formula  symmetry  system  functional  mean transverse strain [%]
CoAg$_{2}$Cu$_{5}$  P3m1  -1.5% uniaxial strain parallel to [1-100]  PBE  0.523
Pb$_{3}$S$_{2}$Se  I4/mmm  +1.5% uniaxial strain parallel to [001]  r²SCAN  -0.159